- MoWS2Se2, two-dimensional crystal: Stillinger-Weber (force field) (remark: without LO-TO splitting) highest Γ-point phonon frequency 466 1/cm
- MoSiC2 (space group P-4m2): PW91 DOS within ~0.2 eV of EF 0.688 states/eV per atom, average electron speed at the Fermi level 3.818 10⁵ m/s